Crystal  Symmetry  Functional  Remark  Heat of formation [eV atom⁻¹]
Ta2W  P4/nmm  PET-OMat-S (machine-learned potential)  -  -0.04
BiNi₄Mn₄Sb₃  P4̄3m  AM05  doubtful: it includes the strain energy of another functional's geometry  -0.10
InGaSTe  Pmn21  PET-MAD-S 1.6 (machine-learned potential)  doubtful: it relaxed to a cell whose proportions differ from the given one's by over 8%  -0.51
Cd₅Se₄Te  C2/m  HSE06  doubtful: it includes the strain energy of another functional's geometry  -0.56
CuAgAu  Imm2  SOGGA  -  0.00
PtSnS₃Te  P3m1  rVV10  -  -0.30
RbCsSeF₆  P3m1  PBEsol  -  -2.30
AuSr₂As  R3m  MACE-MPA-0 (machine-learned potential)  -  -0.90
Hg₆Se₅S  C2  r²SCAN+D3(BJ)  -  -0.26
Na2SiSO6  R3  r²SCAN+D3(BJ)  -  -1.91
Cu₂SrSiS₄  I4̄2m  PBEsol  -  -0.93
Al₅As₄Sb  I4̄m2  optB88-vdW  doubtful: it includes the strain energy of another functional's geometry  -0.52
Hg₃Zn₂MgS₅Se  Cm  PBEsol  -  -0.58
Zn₄BeSe₂Te₃  Cm  r2SCAN  -  -0.65
Ba₂P  Pnnm  HSE06  -  -0.92
SnTa₂Mg  P4/mmm  optB86b-vdW  -  0.11